r2SCAN on r2SCAN+rVV10 geometries gives a surface Zn atom (bonded to H and 3 O; 0.1 Å above the adsorbate-free surface's top heavy atom) beside reacted Si2H6 (split into H4Si2 (on O and Zn) and 2 × H (on Zn)) on bare wurtzite ZnO(10-10) (coverage 0.75 per nm²) (remark: other products may be lower) a ground-state q_Bader(Zn) of 1.15 e and a QTAIM charge of Zn in the presence of the core hole, including the hole's charge of 1.69 e.